When dicobalt boride in Pnma, No. 62 is calculated with DFT-r2SCAN, the electric field gradient Vzz at B is 0.36 ×10²¹ V/m², the quadrupole asymmetry parameter for boron is 0.89, the B quadrupolar coupling constant CQ (absolute value) is 0.350 MHz and the highest pure quadrupole resonance frequency of boron is 0.197 MHz. When BaMgAg2 in R3m is calculated with DFT-r2SCAN, the width of the energy range where the principal components of Re ε differ in sign is 0.00 eV and the mean imaginary part of the interband dielectric function from 800 to 2500 nm is 33. We ran DFT-r2SCAN on Ti4GeSi7 in P-1 and found that its ΔHf is -0.52 eV per atom. When FeIr3 in Imm2, No. 44 is calculated with DFT-r2SCAN, the density of states at the Fermi level is 0.64 per eV per atom. When CaCoF6 in R-3, No. 148 is calculated with DFT-HSE06, the maximum absolute local magnetic moment on Co (atomic-sphere integration) is 0.92 μ_B. When Sr2Ir3ZnGe4 in P-4m2, No. 115 is calculated with DFT-r2SCAN, the Im ε_inter at ħω = 0.5 eV is 85, the Im ε_inter at ħω = 0.75 eV is 59, the Im ε_inter at ħω = 1 eV is 41, the Im ε_inter at ħω = 1.25 eV is 27, the Im ε_inter at ħω = 1.5 eV is 22 and the Im ε_inter at ħω = 2 eV is 9.9. When Rb2TmYTe4 in P2/m, No. 10 is calculated with r²SCAN+rVV10, the conduction-band effective mass is 0.52 mₑ. When Sc5Ta in Amm2, No. 38 is calculated with DFT-r2SCAN, the elastic constant C44 is 28.7 GPa, the elastic constant C55 is 39.2 GPa and the elastic constant C66 is 36.3 GPa. We ran DFT-r2SCAN on TaCoRh in P6_3/mmc, No. 194 and found that its lightness in the CIE L*a*b* color space is 80, its a* (CIELAB colour) is -1, its CIELAB b* (+ yellow, − blue) is 2 and its C* value in CIELAB color space is 3. We ran DFT-r2SCAN on Sr2Cu5Si3 in Ibam and found that its width of the energy range where the principal components of Re ε differ in sign is 0.00 eV and its mean imaginary part of the interband dielectric function from 800 to 2500 nm is 44. We ran DFT-HSE06 on YBCO6.5 in Fmmm, No. 69 and found that its maximum absolute local magnetic moment on Cu (atomic-sphere integration) is 0.67 μ_B. We ran DFT-r2SCAN on Na2LiScF6 in P2_1/c, No. 14 and found that its ⟨V_Bader⟩(Na) is 8.1 Å3, its ⟨V_Bader⟩(Li) is 3.0 Å3, its ⟨V_Bader⟩(Sc) is 8.0 Å3 and its ⟨V_Bader⟩(F) is 14.9 Å3. When CoIrAl2 in P4/mmm, No. 123 is calculated with DFT-r2SCAN, the lightness in the CIE L*a*b* color space is 72, the a* (CIELAB colour) is 3, the CIELAB b* (+ yellow, − blue) is 5 and the C* value in CIELAB color space is 5. When YAgSnS3 in Pnma, No. 62 is calculated with r²SCAN shifted to the HSE06 gap, the long-wavelength refractive index is 2.79, the ε∞ is 7.77, the refractive index at a wavelength of 589 nm is 3.13, the long-wavelength birefringence is 0.154, the Δn at 589 nm is 0.215 and the direct absorption edge (α = 1 μm⁻¹) is 2.47 eV. We ran DFT-r2SCAN on W3Mo in Cmcm, No. 63 and found that its Drude plasma energy ħΩ_p is 7.33 eV, its Fermi-surface rms average of vF is 8.84 ×10⁵ m/s, its ρλ is 8.45 ×10⁻¹⁶ Ω m², its minimum unscreened plasma frequency is 7.26 eV, its largest principal plasma frequency is 7.41 eV and its ρ0λ along the best axis is 8.20 ×10⁻¹⁶ Ω m². When Co3Sb(PO4)4 in Pm is calculated with r²SCAN+U shifted to the HSE06 gap, the computed absorption onset relative to the band gap is 0.01 eV, the direct absorption edge (α = 10 μm⁻¹) is 2.08 eV, the 589 nm absorption coefficient due to k-conserving transitions is 11 per μm and the ideal solar cell efficiency for a 0.5 μm thick absorber with direct absorption only is 17.5 %. We ran DFT-r2SCAN on Sc2ZrPd3 in Cmmm, No. 65 and found that its occupation n_3d per Sc atom is 1.7, its normalized first moment of the occupied Sc 3d projected density of states about EF is -2.44 eV, its occupation n_4d per Zr atom is 2.9, its normalized first moment of the occupied Zr 4d projected density of states about EF is -2.58 eV, its occupation n_4d per Pd atom is 9.2 and its normalized first moment of the occupied Pd 4d projected density of states about EF is -3.79 eV. We ran DFT-r2SCAN on SrCa2GeN in P4/mmm, No. 123 and found that its ΔHf is -0.78 eV per atom. We ran r²SCAN+rVV10 on IrBi4 in R-3m, No. 166 and found that its ⟨V_Bader⟩(Ir) is 22.2 Å3 and its ⟨V_Bader⟩(Bi) is 34.0 Å3. We ran DFT-r2SCAN on CaFe4As3 in Pnma, No. 62 and found that its Im ε_inter at ħω = 0.5 eV is 41, its Im ε_inter at ħω = 0.75 eV is 35, its Im ε_inter at ħω = 1 eV is 29, its Im ε_inter at ħω = 1.25 eV is 26, its Im ε_inter at ħω = 1.5 eV is 22 and its Im ε_inter at ħω = 2 eV is 14. When Sc5CuAg4 in P4/mmm, No. 123 is calculated with DFT-r2SCAN, the reflectance dip wavelength is 520 nm and the dip reflectance is 32 %. We ran DFT-r2SCAN on Rb2TiCl2F4 in C2/m, No. 12 and found that its electric field gradient Vzz at F is 4.30 ×10²¹ V/m² and its quadrupole asymmetry parameter for fluorine is 0.67. We ran r²SCAN+rVV10 on MFM-300(V) (C16H8O10V2) and found that its mass per unit volume is 1.11 g/cc. When Na8AuHg2 in C2/m, No. 12 is calculated with DFT-r2SCAN, the nearest-neighbour bond length d(Na–Au) is 2.97 angstrom and the nearest-neighbour bond length d(Na–Hg) is 3.11 angstrom. We ran DFT-r2SCAN on BaSbO2Cl in Cmcm, No. 63 and found that its hydrostatic pressure coefficient of the energy gap is 38.0 meV/GPa, its computed bandgap volume deformation potential αV is -1.63 eV, its computed volume deformation potential of the minimum direct band gap is -1.86 eV and its bulk modulus is 42.8 GPa. We ran DFT-r2SCAN on MgMnRh2 in P4/mmm, No. 123 and found that its ⟨V_Bader⟩(Mg) is 4.9 Å3, its ⟨V_Bader⟩(Mn) is 11.0 Å3 and its ⟨V_Bader⟩(Rh) is 20.4 Å3. When ScCo2RhB in P4/mmm, No. 123 is calculated with DFT-r2SCAN, the Im ε_inter at ħω = 0.5 eV is 27, the Im ε_inter at ħω = 0.75 eV is 31, the Im ε_inter at ħω = 1 eV is 26, the Im ε_inter at ħω = 1.25 eV is 27, the Im ε_inter at ħω = 1.5 eV is 30 and the Im ε_inter at ħω = 2 eV is 24. We ran DFT-r2SCAN on Sc4Cu2AgAl in R-3m, No. 166 (remark: metallic, and in good metals electrons carry most of the heat) and found that its ratio of bulk modulus to shear modulus is 2.31, its vl is 5.32 km/s, its transverse elastic wave velocity vt is 2.79 km/s, its average sound velocity is 3.12 km/s, its TD is 352 K and its minimum lattice thermal conductivity is 0.87 W m-1 K-1. We ran DFT-r2SCAN on Hf2AuGa3 in Cm, No. 8 and found that its Im ε_inter at ħω = 3 eV is 16 and its Im ε_inter at ħω = 5 eV is 14. We ran DFT-r2SCAN on La2ScAu2 in P4/mbm and found that its elastic constant C11 is 76.6 GPa, its elastic constant C12 is 66.2 GPa, its elastic constant C13 is 59.0 GPa, its elastic constant C33 is 95.1 GPa, its elastic constant C44 is 23.0 GPa and its elastic constant C66 is 20.7 GPa. We ran DFT-r2SCAN on BaInGe in P6_3/mmc, No. 194 and found that its nearest-neighbour bond length d(In–Ge) is 2.74 angstrom, its nearest-neighbour bond length d(Ba–Ge) is 3.46 angstrom and its nearest-neighbour bond length d(Ba–In) is 3.50 angstrom. We ran DFT-r2SCAN on ferroelectric rubidium dihydrogen orthophosphate and found that its electron DOS effective mass is 0.50 mₑ, its CB effective density of states at 300 K is 8.9e+18 cm⁻³, its spacing of the two lowest CBs is 2.08 eV, its hole mass is 12 mₑ, its hole density-of-states effective mass is 14 mₑ and its 300 K effective density of valence-band states NV is 1.3e+21 cm⁻³.